optPBE-vdW gives Se on the Sb site in Al₂AsSb (C2/m) (1 in every 18 substituted) (remark: doubtful: it includes the strain energy of another functional's geometry) a substitution energy E_sub of -1.34 eV.
MGGAC predicts that the (010) Pd₈AuIn₂ surface (Immm) (10.6 Å thick) has a calculated band gap of 0.00 eV.
r2SCAN gives the (001) Mg₂PdSn₂ surface (I4₁/amd) (14.7 Å thick) a density of states within about 0.2 eV of the Fermi energy of 0.377 states/eV per atom.
optB88-vdW gives Sn substituting for Al (site 1 of 5) in WMoAl10 (P312) (1 in 30) (remark: doubtful: it includes the strain energy of another functional's geometry) a substitution energy E_sub of 1.40 eV.
HSE06 predicts that Ba on the K site (6-fold site) in K₂NaBP₂ (C2/m) (1 in every 12 substituted) has a calculated largest eigenvalue gap in the neighborhood of the Fermi level of 1.981 eV, a calculated gap between the highest occupied and lowest unoccupied levels of 0.340 eV, a net magnetic moment of the simulation cell (spin only) of 1 μB and a maximum atom-resolved spin moment of 0.103 μB.
PBEsol predicts that a neutral Sc vacancy in Sc2HfB6 (P6/mmm) (27-atom cell) has a density of states within about 0.4 eV of the Fermi energy of 0.237 states/eV per atom.
r2SCAN gives SrMgZn₂Si₂ (P3̄m1) a calculated band gap of 0.00 eV.
r2SCAN predicts that a neutral Cu-on-In antisite defect in CuInTe₂ (R3m) (cell size N_atoms = 28) has a mean outward relaxation of the nearest neighbours around the defect of -0.224 Å and a maximum host-atom displacement of 0.278 Å.
r2SCAN predicts that Nb on the Ta site (14-fold site) in Zr₂Ta₃Ge₄ (P2₁/c) (1 in every 12 substituted) has a substitution energy E_sub of -0.27 eV.
PBEsol predicts that Hf on the Nb site in TiTa₆Nb₂ (P3̄m1) (1 in every 8 substituted) has a substitution energy E_sub of 0.39 eV.
r2SCAN+rVV10 predicts that a neutral vacant Ni site in Heusler Ni₂CuSb (32-atom cell, μ_i = μ_i(pure element)) has a defect formation energy of -0.02 eV.
HSE06 gives Rb₂OsF₂Br₄ (C2/m) a calculated largest eigenvalue gap in the neighborhood of the Fermi level of 2.224 eV, a calculated gap between the highest occupied and lowest unoccupied levels of 2.224 eV and a maximum atom-resolved spin moment of 1.181 μB.
HSE06 gives the (100) YCo₄Sn₆ surface (I4̄2m) (9.9 Å thick) (remark: doubtful: it includes the strain energy of another functional's geometry) a surface energy σ of 0.59 J m-2.
r2SCAN gives NaRuBi₂O₆ (R3) a lattice constant a of 5.676 Å and a c-axis length of 14.54 Å.
r2SCAN+SOC predicts that Sb on the Si site (6-fold site) in Zr₂Ni₁₂Si₇ (P3̄) (1 in every 14 substituted) (remark: doubtful: it includes the strain energy of another functional's geometry) has a substitution energy E_sub of 1.12 eV.
HSE06 gives Cl on the Se site in a sheet of GaSe (1 in every 18 substituted) a calculated largest eigenvalue gap in the neighborhood of the Fermi level of 2.287 eV and a calculated gap between the highest occupied and lowest unoccupied levels of 0.000 eV.
HSE06 gives a neutral Sc-on-Ti antisite in Ba3ScTi2O9 (P-3m1) (30-atom cell) (remark: doubtful) a net magnetic moment of the simulation cell (spin only) of 3 μB.
HSE06 gives ScAg₅O₉ (P1) (dopants far apart) a lattice constant a of 7.599 Å, a lattice parameter b of 7.824 Å, a c-axis length of 8.109 Å and a minimum distance between the two scandium atoms of 3.781 Å.
r2SCAN+D3(BJ)-ATM predicts that a nanosheet of HfPt₂S₆ (R3̄) (1-layer slab) has a VBM depth below vacuum of 6.48 eV.
rVV10 gives a neutral vanadium-on-Mo antisite defect (next to 6 S) in Mo₃VS₆Se₂ (Cm) (cell size N_atoms = 24) a density of states within about 0.4 eV of the Fermi energy of 0.441 states/eV per atom, a spin polarization P close to the Fermi level of -5.78 %, a net magnetic moment of the simulation cell (spin only) of 1.213 μB and a maximum atom-resolved spin moment of 0.372 μB.
HSE06 predicts that Cs3K2AuAs2 (R-3m) has a calculated largest eigenvalue gap in the neighborhood of the Fermi level of 1.478 eV and a calculated gap between the highest occupied and lowest unoccupied levels of 1.478 eV.
r2SCAN+SOC gives the (010) URuB₄ surface (Cmmm) (14.0 Å thick) (remark: doubtful: it includes the strain energy of another functional's geometry) a surface energy σ of 2.90 J m-2.
PBEsol predicts that the (101̄0) AlGeO₃ surface (P3̄1m) (8.4 Å thick) has a surface energy σ of 1.38 J m-2.
HSE06 gives a (0001) film of AsTe2 (about 11 Å thick) a density of states within about 0.2 eV of the Fermi energy of 0.864 states/eV per atom.
vdW-DF-cx predicts that Te on the Sb site (site 4 of 5) in Al₆AsSb₅ (Cm) (1 in every 30 substituted) (remark: doubtful: it includes the strain energy of another functional's geometry) has a substitution energy E_sub of 0.36 eV.
PBEsol+DMFT gives TaFePd₁₄ (P4/mmm) a highest long-lived on-site d-electron moment in the paramagnetic (PM) phase of 2.809 μB and a maximum equal-time d-shell moment of 2.912 μB.
rev-vdW-DF2 predicts that Cl on the S site (site 1 of 3) in Zn₂SSe (Cm) (1 in every 9 substituted) (remark: doubtful: it includes the strain energy of another functional's geometry) has a substitution energy E_sub of 1.24 eV.
SevenNet-l3i5 (machine-learned potential) predicts that the (110) surface of MnCo4Pd (P2/m) (8.9 Å film) has a surface energy σ of 1.68 J m-2.
vdW-DF2 gives P substituting for S (site 3 of 3) in Cd6S5Se (P2/m) (1 in 10) (remark: doubtful: it includes the strain energy of another functional's geometry) a substitution energy E_sub of 2.29 eV.
HSE12 predicts that the (112̄0) RbKZn₂P₂ surface (P3̄m1) (8.1 Å thick) has a calculated minimum direct energy gap of 2.276 eV.
HSE06 predicts that Mn2SiGe (P21) has a density of states within about 0.4 eV of the Fermi energy of 0.304 states/eV per atom, a spin polarization P close to the Fermi level of -18.63 % and a maximum atom-resolved spin moment of 2.792 μB.
N12-SX predicts that a (100) thin film of RbMgAgTe₂ (ca. 9 Å thick, outermost tellurium exchanged for sulfur) has a calculated band gap of 1.99 eV.